1. sodium yttrium chloride (Na3YCl6) [R-3, no. 148]: r²SCAN, of the electrons alone, at long wavelengths birefringence 0.045, refractive index 1.593
2. SnBiAsTe [P-3m1]: r²SCAN with spin-orbit coupling band gap by r2SCAN with spin-orbit coupling 0.00 eV, topological band gap by r2SCAN 0.00 eV
3. PbInCl3 [R3c, no. 161]: r²SCAN, averaged at 300 K mean hole mass 1.922 mₑ
4. ThCuAsO [P4/nmm, no. 129]: r2SCAN meta-GGA volume 17 Å³/atom
5. Mo5Ni3P4 [Pm, no. 6]: r2SCAN meta-GGA (remark: the magnetic order is undecided) largest atomic moment 0.32 μB, magnetisation 0.00 T, size of the spin polarisation at Fermi level 0.0 %, lead of parallel spins over the best other order -1 meV per magnetic atom
6. BaCu2O4 [I4_1/a, no. 88]: HSE06 hybrid DFT calculated band gap 2.2 eV
7. Ca3SiO [R-3m, no. 166]: HSE06 hybrid DFT net magnetic moment 0.0 μB/atom
8. CsRbAu [Cmcm, no. 63]: r2SCAN meta-GGA density 4.23 g/cm³, energy above competing phases 26 meV/atom, cohesive energy 1.84 eV/atom, states at Fermi level 0.53 per eV per atom
9. AcGaO3 [Cmcm]: a calculation of effective masses (r²SCAN on HSE06's structure, without spin-orbit coupling) hole mass in the lightest direction 0.73 mₑ, holes' distance to the next band at their edge 0.34 eV, electrons' least distance to the next band, among the states near their edge 2.17 eV, holes' least distance to the next band, among the states near their edge 0.00 eV
10. KAgRe2O8 [I-4]: r²SCAN+rVV10 formation energy -1.7 eV/atom
11. ordered Cs0.75Rb0.25O [C2, no. 5]: r²SCAN+rVV10 change of the mean refractive index with pressure 12.49 10⁻³ per GPa, largest stress-optic coefficient 19.8 per TPa, largest acousto-optic figure of merit for longitudinal sound 8.93 10⁻¹⁵ s³/kg, largest Brillouin figure n⁷p²/ρv 105.1 10⁻⁹ m² s/kg
12. Ta4ReP5 [I4/m, no. 87]: r2SCAN meta-GGA formation energy -0.3 eV/atom
13. BaRhP [P2_13, no. 198]: DFT (PBEsol) mean linear thermal expansion at 300 K in the full quasi-harmonic approximation by PBEsol 8.7 10⁻⁶/K, share of the other modes' expansion at 300 K that stiffening modes cancel, by PBEsol 0.0 %
14. orthorhombic bismuth selenide [Pnma, no. 62], gap: G0W0, wavelength: 589, thickness: 500: an independent-particle absorption spectrum with spin-orbit coupling (r²SCAN, with G0W0's shift) calculated height of the onset of absorption above the band gap with spin-orbit coupling 0.01 eV, refractive index at 589 nm with spin-orbit coupling 4.82, birefringence at 589 nm with spin-orbit coupling 0.277
15. Ag2MnCl4 [Cmmm]: r²SCAN+U+rVV10 (remark: the magnetic order is undecided) largest atomic moment 4.51 μB, magnetisation 0.00 T, lead of parallel spins over the best other order 0.0 meV per magnetic atom
16. Zr2N2Se [P-3m1, no. 164]: HSE06 hybrid DFT calculated band gap 1.1 eV
17. MgAsH [Ama2, no. 40]: r2SCAN meta-GGA net magnetic moment 0.0 μB/atom
18. La2Al2Cl [R-3m]: r²SCAN+rVV10 formation energy -1.2 eV/atom
19. antifluorite potassium hexachloropalladate(IV): r2SCAN meta-GGA formation energy -1.4 eV/atom; vs observed: formation enthalpy -1188 kJ/mol (298.15 K)
20. mercury(II) tellurite (HgTeO3) [P2_1, no. 4]: r²SCAN+rVV10 net magnetic moment 0.0 μB/atom
21. Tc2MnSi [Fm-3m, no. 225]: r2SCAN meta-GGA calculated band gap 0.0 eV
22. RaSrHfSnO6 [Pmmm, no. 47]: a calculation of effective masses (r²SCAN on HSE06's structure, without spin-orbit coupling) mean hole mass 2.05 mₑ, density-of-states mass of the electrons 0.36 mₑ, electron mass in the lightest direction 0.31 mₑ, electron mass in the heaviest direction 0.48 mₑ, electrons' distance to the next band at their edge 1.12 eV, density-of-states mass of the holes 5.14 mₑ
23. Y2Zn3P4 [P2_1/m, no. 11]: r2SCAN meta-GGA density 4.59 g/cm³, energy above competing phases 45 meV/atom, cohesive energy 3.87 eV/atom, states at Fermi level 0.12 per eV per atom
24. wurtzite magnesium telluride [P6_3mc, no. 186]: r²SCAN+rVV10 largest coupling of a longitudinal thickness vibration 1.7 %, largest longitudinal piezoelectric strain coefficient 7.3 pC/N, largest longitudinal piezoelectric stress coefficient 0.26 C/m², largest transverse coefficient e31,f of a clamped film 0.24 C/m², largest longitudinal piezoelectric voltage coefficient 105.9 mV m/N, largest harvesting figure e31,f²/ε 0.9 GPa
25. NaScSn [P4/nmm, no. 129]: r2SCAN meta-GGA formation energy -0.4 eV/atom
26. ThFe2C2 [I4/mmm, no. 139]: r2SCAN meta-GGA (remark: the magnetic order is undecided) net magnetic moment 0.0 μB/atom
27. Li2SrSnS4 [I-42m]: r2SCAN meta-GGA formation energy -1.4 eV/atom
28. MgNbB4 [P6/mmm, no. 191]: phonons alone in r²SCAN, at 300 K mean free path of electrons at 300 K in r2SCAN 7.6 nm
29. NaMgCoH6 [F-43m, no. 216]: DFT (PBEsol) net magnetic moment 0.0 μB/atom
30. Rb2PdP2 [Cmcm, no. 63]: r²SCAN+rVV10 density 4.01 g/cm³, energy above competing phases -93 meV/atom, cohesive energy 3.26 eV/atom
31. Cs2GaBiH2 [Imm2]: DD-r²SCANH with spin-orbit coupling excess of the least direct gap over the band gap by DD-r2SCANH 0.05 eV
32. beta-sodium azide: HSE06 hybrid DFT calculated band gap 5.5 eV